First-principles data

[r²SCAN+rVV10] Br/InP(110) with 2.7 Br atoms nm⁻² adsorbed on the originally clean surface, A = 1.47 nm² per surface cell (remark: a rebuilt layer, which a real surface needn't reach; from a provisional projection): average Br–In ICOHP of added Br bonded to 2 In = -3.42 eV, mean ICOBI per Br–In bond, added Br with 2 In neighbors = 0.55